An O atom (neighbours Ga at 1.87 Å (which has 4 O), Ga at 2.02 Å (5 O), In at 2.27 Å (6 O); 5.47 Å from the defect) at an O vacancy holding one H (charge 0; as H on metal; the missing O was bonded to 2 In, 1 Ga and 1 Zn; nearest metals Ga at 1.8 Å, Zn at 2.0 Å, In at 2.3 Å, In at 3.6 Å and In at 3.7 Å) in amorphous InGaZnO4 quenched at 270 K/ps was studied in LAK on r2SCAN geometries (remark: a learned potential made the glass; this form is never the stable one in HSE06), where its net s spin on the atom (in its PAW sphere) equals 0.009 electrons and its net p spin on the atom (in its PAW sphere) equals 0.056 electrons.

Within HSE06 on r2SCAN geometries, a Zn atom (neighbours O at 1.90, 2.05 and 2.09 Å; nearest metal Zn at 2.65 Å; 1.9 Å from the defect) at an O vacancy holding one H (charge 0; as H on metal; the missing O was bonded to 1 Ga and 3 Zn; nearest metals Zn at 1.8 Å, Ga at 1.9 Å, Zn at 1.9 Å, Zn at 2.0 Å and Zn at 3.7 Å) in Ga-Zn-O in the amorphous phase (Ga:Zn at. ratio 1:1) (remark: a learned potential made the glass; it may ionize in a larger cell; this form is never the stable one in HSE06) is found to have a net s spin on the atom (in its PAW sphere) of 0.087 electrons, a net p spin on the atom (in its PAW sphere) of 0.060 electrons and a net d spin on the atom (in its PAW sphere) of 0.007 electrons.

A Ga atom (neighbours O at 1.85, 1.86, 1.88 and 1.88 Å; nearest metal Ga at 3.13 Å; 4.32 Å from the defect) at an O vacancy holding one H (charge 0; as H on metal; the missing O was bonded to 2 Ga and 2 Zn; nearest metals Zn at 1.9 Å, Ga at 2.0 Å, Zn at 2.4 Å, Ga at 2.4 Å and Zn at 3.4 Å) in Ga-Zn-O in the amorphous phase (Ga:Zn at. ratio 2:1) was studied in r2SCAN meta-GGA (remark: a learned potential made the glass; it may ionize in a larger cell; this form is never the stable one in HSE06), where its net s spin on the atom (in its PAW sphere) equals 0.008 electrons, its net p spin on the atom (in its PAW sphere) equals 0.003 electrons and its net d spin on the atom (in its PAW sphere) equals 0.001 electrons.

A Ga atom (neighbours O at 1.83, 1.83, 1.89 and 1.90 Å; nearest metal Ga at 3.15 Å; 4.43 Å from the defect) at an O vacancy holding one H (charge 0; as H on metal; the missing O was bonded to 2 Ga and 1 Zn; nearest metals Ga at 1.8 Å, Ga at 1.8 Å, Zn at 1.9 Å, Zn at 3.3 Å and Zn at 3.4 Å) in Ga-Zn-O in the amorphous phase (Ga:Zn at. ratio 1:5) was studied in LAK on r2SCAN geometries (remark: a learned potential made the glass; it may ionize in a larger cell; this form is never the stable one in HSE06), where its net s spin on the atom (in its PAW sphere) equals 0.002 electrons, its net p spin on the atom (in its PAW sphere) equals 0.001 electrons and its net d spin on the atom (in its PAW sphere) equals 0.000 electrons.

An In atom (neighbours O at 2.10, 2.12, 2.23, 2.24 and 2.26 Å; nearest metal Ga at 3.11 Å; 1.98 Å from the defect) at an O vacancy with one H 3.6 Å away (charge 0; as H on metal; the missing O was bonded to 1 In, 1 Ga and 2 Zn; the metals nearest to the vacant site are In at 2.0 Å, In at 2.0 Å, Zn at 2.1 Å, Ga at 2.6 Å and Zn at 3.3 Å) in amorphous In-Ga-Zn oxide (In:Ga:Zn = 1:1:2) was studied in HSE06 on r2SCAN geometries (remark: a learned potential made the glass; it may ionize in a larger cell; this form is never the stable one in HSE06), where its net s spin on the atom (in its PAW sphere) equals 0.053 electrons, its net p spin on the atom (in its PAW sphere) equals 0.031 electrons and its net d spin on the atom (in its PAW sphere) equals 0.010 electrons.